DFT results

Calculations on a vacancy on the O sublattice complexed with a Ga substitutional on Al (VO–GaAl) in alpha-Al₂O₃ (R3̄c, No. 167) (μ_tot(q = +2) = 0 μB, μ_tot(q = +1) = 1 μB, q = +2 in a metastable atomic configuration) with HSE06 hybrid DFT (remark: one charge is never the lowest (negative U); such energies were too low in their lab check) yield a vertical PL energy, conduction band electron captured by the defect at q = +2 of 3.34 eV, a vertical optical ionization energy, electron to the conduction band, initial charge state +1 of 6.51 eV, an Eem for hole capture at q = +1 (vertical, if radiative) of 1.61 eV and a vertical hole photoionization energy of the defect in charge state +2 of 4.77 eV.
Calculations on a C substitutional on O complexed with an As substitutional on Si (CO–AsSi) in α-quartz O₂Si (P3₂21, No. 154) (N↑ − N↓ equivalent to 1 μB at q = +2 and 0 μB at q = +1) with HSE06 hybrid DFT (remark: it has rearranged away from the named sites; the same atoms are lower as another defect; such energies were too low in their lab check) yield a vertical PL energy, conduction band electron captured by the defect at q = +2 of 5.32 eV and a vertical hole photoionization energy of the defect in charge state +2 of 2.51 eV.
Calculations on a Mg substitutional on Si complexed with a Mg substitutional on Si (MgSi–MgSi) in 4H-CSi (hexagonal and quasi-cubic Si sites, net spin 2 μB at charge 0 and 3 μB at charge -1, metastable configuration at charge 0) with HSE06 hybrid DFT (remark: may be a broken-symmetry spin state; the spin is unsure; such energies were too low in their lab check) yield a vertical PL energy, conduction band electron captured by the defect at q = 0 of 2.28 eV, a vertical optical ionization energy, electron to the conduction band, initial charge state -1 of 2.82 eV, an Eem for hole capture at q = -1 (vertical, if radiative) of 0.32 eV and a vertical hole photoionization energy of the defect in charge state 0 of 0.86 eV.
Calculations on a N interstitial defect (Nᵢ) in monoclinic O₂Zr (P2₁/c, No. 14) (μ_tot(q = +5) = 0 μB, μ_tot(q = +4) = 1 μB, q = +5 in a metastable atomic configuration) with HISS (remark: a lower electronic state was found; one charge is never the lowest (negative U); an unsure charge correction; such values missed their lab check) yield a vertical PL energy, conduction band electron captured by the defect at q = +5 of 3.76 eV.
With r2SCAN meta-GGA, we obtain for a Ni substitutional on Hf (NiHf) in HfO₄Si (I4₁/amd, No. 141) (N↑ − N↓ equivalent to 3 μB at q = -1 and 2 μB at q = -2) (remark: such energies were too low in their lab check) a vertical PL energy, conduction band electron captured by the defect at q = -1 of 3.72 eV, a vertical optical ionization energy, electron to the conduction band, initial charge state -2 of 5.48 eV, an Eem for hole capture at q = -2 (vertical, if radiative) of 0.51 eV and a vertical hole photoionization energy of the defect in charge state -1 of 2.28 eV.
Calculations on a Co substitutional on Si (CoSi) in sinoite (N₂OSi₂) (N↑ − N↓ equivalent to 4 μB at q = -1 and 3 μB at q = -2) with r2SCAN meta-GGA (remark: such energies were too low in their lab check) yield a vertical PL energy, conduction band electron captured by the defect at q = -1 of 1.76 eV, a vertical optical ionization energy, electron to the conduction band, initial charge state -2 of 3.13 eV, an Eem for hole capture at q = -2 (vertical, if radiative) of 2.50 eV and a vertical hole photoionization energy of the defect in charge state -1 of 3.87 eV.
Calculations on C on O's site next to interstitial H in HfZrO4 (Pc) (on the O site with 2 Hf + 2 Zr neighbours at a mean 2.19 Å, net spin 1 μB at charge 0 and 0 μB at charge -1, in a metastable form at charge 0) with r2SCAN meta-GGA (remark: one charge is never the lowest (negative U); such energies were too low in their lab check) yield a vertical PL energy, conduction band electron captured by the defect at q = 0 of 1.66 eV and a vertical optical ionization energy, electron to the conduction band, initial charge state -1 of 3.63 eV.
With DD-r2SCAN, we obtain for a Pt substitutional on Mg (PtMg) in MgO (Fm3̄m, No. 225) (N↑ − N↓ equivalent to 1 μB at q = +1 and 2 μB at q = 0) (remark: such values missed their lab check) a vertical PL energy, conduction band electron captured by the defect at q = +1 of 2.58 eV, a vertical optical ionization energy, electron to the conduction band, initial charge state 0 of 6.22 eV, an Eem for hole capture at q = 0 (vertical, if radiative) of 2.41 eV and a vertical hole photoionization energy of the defect in charge state +1 of 6.04 eV.
With DD-r2SCAN, we obtain for interstitial Fe in monoclinic HfO2 (P21/c) (net spin 3 μB at charge +1 and 2 μB at charge 0) (remark: the host also self-traps holes; such values missed their lab check) an Eem for hole capture at q = 0 (vertical, if radiative) of 4.14 eV.
With HSE06 hybrid DFT, we obtain for a Zn antisite on the Ga site complexed with a Ga antisite on the Zn site (ZnGa–GaZn) in GaInO₄Zn (P2/m, No. 10) (cation-ordered cell, M = 1 μB at charge +1, M = 0 μB at charge 0, metastable structure in charge state +1) (remark: such energies were too low in their lab check) a vertical PL energy, conduction band electron captured by the defect at q = +1 of 1.80 eV and a vertical hole photoionization energy of the defect in charge state +1 of 1.22 eV.
Calculations on a vacancy on the Ga sublattice complexed with a Cd substitutional on Ga (VGa–CdGa) in wurtzite GaN (N↑ − N↓ equivalent to 3 μB at q = -1 and 2 μB at q = -2) with HSE06 hybrid DFT (remark: the spin is unsure; the pair isn't bound at some charges; such energies were too low in their lab check) yield a vertical PL energy, conduction band electron captured by the defect at q = -1 of 0.96 eV, a vertical optical ionization energy, electron to the conduction band, initial charge state -2 of 1.99 eV, an Eem for hole capture at q = -2 (vertical, if radiative) of 1.22 eV and a vertical hole photoionization energy of the defect in charge state -1 of 2.25 eV.
With HISS, we obtain for a P substitutional on O (PO) in wurtzite OZn (P6₃mc, No. 186) (N↑ − N↓ equivalent to 1 μB at q = +4 and 0 μB at q = +3) (remark: it has rearranged away from the named sites; one charge is never the lowest (negative U); the same atoms are lower as another defect; an unsure charge correction; such values missed their lab check) a vertical PL energy, conduction band electron captured by the defect at q = +4 of 0.84 eV, a vertical optical ionization energy, electron to the conduction band, initial charge state +3 of 3.35 eV, an Eem for hole capture at q = +3 (vertical, if radiative) of 0.11 eV and a vertical hole photoionization energy of the defect in charge state +4 of 2.62 eV.